1. LaScNi2Al2 (space group P-3m1): r²SCAN out-of-plane (c-axis) ρλ product 25.39 10⁻¹⁶ Ω m²
2. Ca$_{2}$Ag$_{3}$ (space group #164): r²SCAN out-of-plane (c-axis) ρλ product 15.68 10⁻¹⁶ Ω m²
3. LaCuGe$_{2}$Si (space group #107): PBEsol out-of-plane (c-axis) ρλ product 40.79 10⁻¹⁶ Ω m²
4. NiGe (nickel germanide) (space group #191): r²SCAN out-of-plane (c-axis) ρλ product 6.895 10⁻¹⁶ Ω m², total-energy difference E − E_Pnma 96.06 meV/atom
5. TaNbIn (space group I4mm): r²SCAN out-of-plane (c-axis) ρλ product 41.05 10⁻¹⁶ Ω m²
6. Rh2Al3 (space group I4/mmm): PBEsol out-of-plane (c-axis) ρλ product 31.30 10⁻¹⁶ Ω m²
7. AgCuGa$_{2}$ (space group #139): PBEsol out-of-plane (c-axis) ρλ product 8.199 10⁻¹⁶ Ω m²
8. SrY$_{3}$Zn$_{2}$ (space group #123): r²SCAN out-of-plane (c-axis) ρλ product 22.52 10⁻¹⁶ Ω m²
9. BaZn2InSn (space group I-4m2), on the lattice of BaAu2InSn: r²SCAN out-of-plane (c-axis) ρλ product 32.72 10⁻¹⁶ Ω m²
10. InNi2Si2 (space group I4/mmm): r²SCAN out-of-plane (c-axis) ρλ product 9.149 10⁻¹⁶ Ω m²
11. BaRuTe (space group #187): PBEsol out-of-plane (c-axis) ρλ product 224.0 10⁻¹⁶ Ω m²
12. SrPt$_{2}$SiAl (space group #119), cell parameters taken from SrPt$_{2}$GaAl: PBEsol out-of-plane (c-axis) ρλ product 30.21 10⁻¹⁶ Ω m²
13. VTiSi (space group P4/nmm), on the lattice of ZrTiSi: PBEsol out-of-plane (c-axis) ρλ product 20.35 10⁻¹⁶ Ω m²
14. BaSrZn4 (space group P6/mmm): r²SCAN out-of-plane (c-axis) ρλ product 27.78 10⁻¹⁶ Ω m²
15. CaPtLi$_{2}$ (space group #123): BLYP out-of-plane (c-axis) ρλ product 14.40 10⁻¹⁶ Ω m²
16. AlAu (space group P-6m2), 3 + 3 superlattice: r²SCAN out-of-plane (c-axis) ρλ product 12.83 10⁻¹⁶ Ω m²